| Crystal | Case | Method | Remark | ⁶⁷Zn quadrupole coupling constant (C_Q) [MHz] | ηQ |
|---|---|---|---|---|---|
| amorphous In-Ga-Zn oxide (In:Ga:Zn = 1:4:1) | Zn atom (bonded to 4 O; 3.82 Å from the defect) at an O vacancy holding one H (charge +1; as H on metal; the missing O was bonded to 3 Ga and 1 Zn; nearest metals Ga at 1.8 Å, Ga at 2.0 Å, Ga at 2.4 Å, Zn at 2.6 Å and Ga at 3.6 Å) | r2SCAN | such values missed their lab check; a learned potential made the glass | -29.6 | 0.59 |